silicon carbide (SiC) in P6_3mc, hexagonal wurtzite, tensile loading parallel to [10-10], cell otherwise free to deform by r2SCAN -> minimum Si–C distance at maximum stress among atoms that are neighbors in the unstrained crystal 1.89 Å, max. Si-C interatomic distance at max. stress (zero-strain neighbor list) 2.21 Å